| compound | case | theory | remark | optical effective mass of holes m*_opt [m_0] | unscreened plasma energy ħω_p [eV] |
|---|---|---|---|---|---|
| P-4m2 phase of InAlP2 with beryllium substituted for 3.12% of its aluminum atoms (3.4×10²⁰ dopants per cm³) | ordered alloy, periodic array of neutral dopants, at the undoped r2SCAN lattice, no spin-orbit coupling | TASK on r²SCAN geometries | the same calculation in HSE06 missed its lab check | 0.582 | 0.897 |
| BP (F-43m) with Si on 6.25% of the P sites (2.7×10²¹ cm⁻³) | periodic array of neutral dopants, at the undoped r2SCAN lattice, no spin-orbit coupling | LAK on r²SCAN geometries | the same calculation in HSE06 missed its lab check | 0.464 | 2.82 |